Calculated properties

With DFT-r2SCAN, we obtain for the (0001) surface plane of Ta-Co compound TaCo [#166] an adsorption energy of whole H2O in r2SCAN of -1.04 eV.